{"formula": "interstitial O near the interface of amorphous HfO2 on amorphous SiO2", "case": "5.0 Å into the amorphous SiO2 from interface 1, bonded to 1 O + 1 Si at charge 0, bonded to 2 Si at charge -2", "xc": "HISS", "remark": "one site in one model; the same calculation in HSE06 missed its lab check", "(0/-2) charge transition level above the VBM of amorphous HfO2 [eV]": 4.15}
{"formula": "O vacancy with added H near the amorphous HfO2/amorphous Al2O3 interface", "case": "5.0 Å from interface 1 on the amorphous Al2O3 side", "xc": "TASK", "remark": "one site in one model; one charge is only metastable; the glass itself may hold the carrier; the passivant doesn't stay bonded at the defect; the same calculation in HSE06 missed its lab check", "(+2/+1) charge transition level above the VBM of amorphous HfO2 [eV]": -0.32}